rVV10 gives C8H4P2 (P2_1/c) (remark: doubtful: it relaxed to a cell whose proportions differ from the given one's by over 8%) a formation energy per atom of 0.2 eV atom⁻¹.
GGA-PBEsol predicts that Rb2KCu3Sb2 (R-3m) has a directionally averaged hole effective mass (harmonic mean) of 0.712 m₀.